compound; symmetry; case; functional; result; expt.
monoclinic silica; P21/c, no. 14; -2% (001) biaxial strain; DFT-PBEsol; "frequency of the lowest Γ-point optical mode (negative values denote imaginary frequencies) 22.05 cm^-1; ⟨ε∞⟩ 2.165; n∞ (orientational average) 1.471"; unstrained SiO2 (α-quartz, P3121): electronic permittivity 2.4, refractive index 1.5442 (at 589.2 nm)
Na2LaYS4; P2/m; -; SevenNet-0 (machine-learned potential); frequency of the lowest Γ-point optical mode (negative values denote imaginary frequencies) 64.49 cm^-1; -